Calculated properties

Q: What does PET-OMAD-S (machine-learned potential) give for beta-germanium nitride (initial structure: P63)?
A: The volume is 12.4 Å³/atom.